Simulation summary

Crystal	Symmetry	System	Functional	Remark	Result
the gas-phase protolysis InH2Cl + H2 → InH3 + HCl	-	-	transition-state theory with Eckart tunneling on r²SCAN-D4//ωB97X-D3(BJ)	the same calculation in ωB97M-V missed its lab check on rates	log10 of the high-pressure-limit rate constant (cm³ molecule⁻¹ s⁻¹) at 100 °C -26.9; log10 of the high-pressure-limit rate constant (cm³ molecule⁻¹ s⁻¹) at 200 °C -23.6; log10 of the high-pressure-limit rate constant (cm³ molecule⁻¹ s⁻¹) at 300 °C -21.5; log10 of the high-pressure-limit rate constant (cm³ molecule⁻¹ s⁻¹) at 400 °C -20.0
Sn-substituted Hf₀.₅Zr₀.₅O₂ with the tetragonal P42/nmc structure and an Sn cation fraction of 6.25%	-	epitaxially strained to the (111) plane of the polar phase at -2% biaxial strain, in its own lowest-energy orientation, single Hf₁₅Zr₁₅Sn₂O₆₄ SQS	DFT (LDA)	not checked against measurements; the tetragonal cell is distorted, and is tetragonal only on average	pseudocubic lattice parameter, shortest axis 5.060 Å; intermediate pseudocubic lattice parameter 5.063 Å; longest pseudocubic lattice constant 5.197 Å
fluorinated monoclinic HfO2(-111), with 18.3 F per nm²	-	surface Hf atom (bonded to 3 O and 4 F, and to C of the adsorbate; 2.2 Å below the adsorbate-free surface's top heavy atom) beside intact adsorbed AlEt3, coverage 0.76 per nm²	PBEsol ΔSCF on r²SCAN+rVV10 geometries	its lab check passed, but had no case like this; the surface is metastable, as it has a lower form; partly dissociated, with a bond stretched by over 18%; a bond of the surface opens; less sure, as electrons probably drifted into a level that the hole pulls down; less sure for a transition metal in a compound	ΔEB(Hf 4f7/2) relative to the substrate line 0.53 eV
amorphous SiO₂ with an amorphous HfO₂ overlayer	-	Hf atom (bonded to 1 H at 1.90 Å and 6 O at 1.98 to 2.50 Å; bonded to the added H; 3.5 Å into the amorphous HfO2 from the interface) at interstitial H (charge -1; 2.9 Å into the amorphous HfO2 from the interface) in a stack	r²SCAN ΔSCF on HSE06 geometries	atoms' shifts narrowly missed their lab check; one small model of the interface; includes a wider rearrangement of the stack; the frozen core made Hf's shifts 21% too large in test molecules	Hf 4f chemical shift from the average binding energy in the bulk-like region of the amorphous HfO₂ in the absence of the defect -0.46 eV
adsorbed Al(CH₃)Cl₂ on θ-CuAl₂(101) with mixed Al/Cu termination	-	-	optB88-vdW//rev-vdW-DF2	the same calculation in rev-vdW-DF2 missed its lab check	surface binding energy of the adsorbate, Eb (negative if bound) -1.44 eV; formation energy ΔEf with respect to solid aluminum and gaseous CH₄, HCl and H₂ -3.22 eV
HCOOH* dissociation to HCOO* + H* on PF₃/Rh(111) with 3.0 PF₃ species/nm²	-	1.01 nm² surface supercell	rev-vdW-DF2	this method missed its lab check on clean surfaces' barriers; any barrier to entering the layer is left out	apparent activation barrier, referenced to the gas-phase reactant -0.37 eV
amorphous Ga-Zn oxide (Ga:Zn = 1:2)	-	O atom (bonded to 1 Ga and 2 Zn; 2.82 Å from the defect) at interstitial H (charge +1; as a hydroxyl; nearest metals Zn at 2.3 Å, Zn at 2.5 Å, Ga at 2.6 Å, Zn at 2.8 Å and Zn at 2.9 Å)	DFT-r2SCAN	such values missed their lab check; a learned potential made the glass; the sign means little, as η is near 1	nuclear quadrupole coupling constant C_Q of ¹⁷O -3.08 MHz; quadrupolar asymmetry parameter ηQ 0.97
anatase-phase TiO₂/SnO₂ superlattice with (001) interfaces	-	2 + 1 cation planes per period, cell relaxed to zero stress, I41/amd	r²SCAN+rVV10	not checked against measurements	avg. bond distance for Ti 1.961 Å; shortest Ti–ligand distance 1.949 Å; ECN of Ti 6; largest deviation of Ti from its ideal lattice site 0.08 Å; avg. bond distance for Sn 2.027 Å; shortest Sn–ligand distance 1.993 Å
γ-InSe (R3m) with 3.12 % of the In atoms substituted by Si, i.e. 5.3×10²⁰ Si per cm³	-	bulk layered crystal, periodic neutral dopants, site beside 3 Se and 1 In (upper half of its layer, along z), undoped r2SCAN+rVV10 lattice, site symmetry 3m, no SOC	LAK on r²SCAN+rVV10 geometries	the same calculation in HSE06 missed its lab check; another form is close in energy, and other methods may prefer it	conductivity effective mass along c (pristine host, rigid-band model, same electron density) 0.324 m_e; m_opt,⊥c (undoped host, RBA, matched electron concentration) 0.370 m_e
4H-silicon carbide	P6₃mc, No. 186	C–C defect pair (Cᵢ–Cᵢ), total magnetic moment 1 μB for q = +1 and 0 μB for q = 0	DD-r²SCAN + one-dimensional multiphonon theory with HSE06 coupling	such values missed their lab check badly, and real capture can be far faster	direct non-radiative multiphonon capture cross-section for holes at room temperature, defect initially in charge state 0 1.6e-16 cm²
the aqueous oxidation of the Si-H bond of SiH3-H by H2SO5	-	3 further explicit waters, etchant at 1 mol/L, its parts already together, one-step oxidation	ωB97M-V/SMD//B3LYP-D4	this method missed its lab check	ΔE_elec of the reactant complex vs. separated reactants -13.2 kJ/mol; electronic energy of the post-reaction complex with respect to the separated reactants -457.9 kJ/mol
the reaction SiH4* → SiH3* + H* on Si-terminated PtSi(011) (axes b < a < c) precovered with 3.8 CH3 per nm²	-	1.58 nm² cell	RPBE//rev-vdW-DF2	-	reverse barrier height, Eb,rev, from products at infinite separation on the surface 1.95 eV; apparent activation barrier, referenced to the gas-phase reactant 0.91 eV
gas-phase formation of TiH₄ and AlH₂Br from TiH₃Br and AlH₃ via ligand exchange	-	-	collision-limit rate theory on PW6B95-D3(BJ)//ωB97X-D3(BJ)	not checked against measurements; no saddle was found, and the real rate may be far lower; the pair may be trapped as a complex	log10 rate constant (upper bound, cm3 molecule-1 s-1, 100 °C, high-P limit) -16.8; log10 rate constant (upper bound, cm3 molecule-1 s-1, 200 °C, high-P limit) -15.2; log10 rate constant (upper bound, cm3 molecule-1 s-1, 300 °C, high-P limit) -14.2; log10 rate constant (upper bound, cm3 molecule-1 s-1, 400 °C, high-P limit) -13.4
a 4-atom In cluster on bare RuAl(110)	-	lowest form found, unreacted with the surface	r²SCAN+rVV10	this method missed its lab check; a larger cell may hold a lower, longer shape; the program warned about an electronic state; the slab's magnetism may be an artefact	energy released per atom when isolated adatoms aggregate into the cluster (positive if exothermic) -0.04 eV; binding energy of one atom to the rest of the adsorbed cluster, relative to an isolated adatom (positive if bound) -0.29 eV; mean adsorption energy per atom relative to free atoms (positive = exothermic) 3.48 eV; E_frag (2 + 2 atoms, fragments adsorbed) -0.30 eV
Be-doped Ge (Fd-3m, 3.12 at.% substitutional Be, 1.4×10²¹ cm⁻³)	-	neutral dopants arranged periodically, fixed undoped r2SCAN cell, without spin-orbit interaction, Ec evaluated at L	HSE06 on r²SCAN geometries	this method missed its lab check; the band edge that is followed isn't the host's outermost in this method	theoretical band-gap change ΔEg for jellium hole doping of the pure host to the same carrier concentration -0.034 eV
pristine GaAs(110)	-	etch step CHF3(g) → CHF2 (on 1 As) + F (on 1 Ga) (CHF3 breaking its C-F bond), 1.35 nm² supercell	r²SCAN+rVV10	its k-points omit Γ, so the gap may be too wide	energy of the highest occupied state of the initial slab, referenced to vacuum -5.54 eV; lowest unoccupied orbital energy of the initial slab on the absolute vacuum scale -3.86 eV
reaction RuCp2* → Ru(Cp)* + (Cp)* on Ru(0001) precovered with 7.5 CO per nm²	-	1.59 nm² surface supercell	optB88-vdW//rev-vdW-DF2	the same calculation in rev-vdW-DF2 missed its lab check on clean surfaces' barriers; DFT didn't follow the whole path; the clean surface's value is doubtful	ΔETS relative to the clean surface (gas-phase reference for both) -0.40 eV
amorphous InGaZnO4 with 6.9 OH per nm²	-	reaction O-Hf(NEtMe)3* + H2O → O-Hf(NEtMe)2(OH)* + HNEtMe (co-reactant's ligand exchange; following O-H* + Hf(NEtMe)4 → O-Hf(NEtMe)3* + HNEtMe; the grafted Hf is bonded to two O of the surface), 1.16 nm² cell	transition-state theory on HSE06-D3(BJ)//r²SCAN+rVV10	r2SCAN+rVV10 missed its lab check on barriers; one patch of a glass that a learned potential made; the products lie above the transition state; the reference surface relaxed to a lower form	log10 of the rate constant in s⁻¹ from the adsorbed state at 400 °C 8.5
silicon	-	Se–B defect pair (Se_Si–B_Si), total magnetic moment 0 μB for q = +1 and 1 μB for q = 0	DFT-HSE06	from an extrapolated curve; such barriers missed their lab check, and real ones can be far lower	electron capture barrier Eb (classical, CCD, initial charge state q = +1) 0.77 eV
elementary step SiH₃CH₃* → SiH₂CH₃* + H* on Mo₃Si(110) (Si termination) with CH₃ pre-adsorbed at 7.4 per nm²	-	1.35 nm² surface supercell	rev-vdW-DF2	this method missed its lab check on clean surfaces' barriers; the layer has a lower arrangement that the search missed; the layer rearranges into a higher form than its reference, and a lower one may exist; any barrier to entering the layer is left out	apparent activation barrier, referenced to the gas-phase reactant -0.06 eV
pristine cobalt (0001) substrate	-	C atom (bonded to 2 H, C and Al; C-C 1.53 Å, C-Al 1.98 Å) of intact adsorbed AlEt3, at a coverage of 1.19/nm²	r²SCAN+rVV10	partly dissociated, with a bond stretched by over 18%; at best metastable, as a reacted form is lower	length of the shortest carbon–hydrogen bond 1.09 Å; length of the longest carbon–hydrogen bond 1.10 Å; height h above the top non-H atom of the adsorbate-free slab 3.6 Å
Cl diffusion along the coincidence interface of Cu(111) with Ta-terminated trigonal Ta2N(0001)	-	domain-matched at 13:9 surface unit cells, 13.9° twist, Ta₂N carrying strains of -1.2% and -1.2%	RPBE	the same calculation in r2SCAN missed its lab check; an idealized interface	segregation energy, E_seg, with respect to the most stable bulk site in Cu (negative for attraction) -0.85 eV
aqueous cleavage of the Sn-O bond of Sn(OH)3-OIn(OH)2(H2O) (a cluster model of an oxide of In, Ga, Zn or Sn, such as IGZO or ITO) by acid hydrolysis with H3O⁺	-	1 M etchant, +3 explicit H2O, hydrolytic cleavage	r²SCAN-D4/SMD//B3LYP-D4	this method missed its lab check; the metal has fewer neighbors than in many solids, so may react far more easily than its film; the metal may hold too few waters; ωB97M-V's barriers on metals are below measured ones; forms with a further bridge, which can be much lower, were left out	free energy of activation ΔG_act (25 °C, max. rise from reactants or any prior minimum) 50.2 kJ/mol; log10 of the pseudo-first-order Eyring rate constant per bond in s⁻¹ at 25 °C and 1 mol/L etchant 4.0
ZrO₂(-111) (monoclinic, fluorinated surface, 18.0 F/nm²)	-	reaction Zr* + 4 F* + 2 Ga(NMe2)3(g) → Zr vacancy + ZrF2(NMe2)2(g) + 2 GaF(NMe2)2(g) at a top Zr atom (originally bonded to 6 F; already out on the surface, 6.4 Å from its lattice site), with surface reconstruction, 1.33 nm² surface cell	HSE06-D3(BJ)//r²SCAN+rVV10	r2SCAN+rVV10 missed its lab check on which materials etch; the surface has many rebuilt forms, and lower ones may exist; the surface is metastable, as it has a lower form	overall reaction energy, normalised to the number of atoms removed 3.28 eV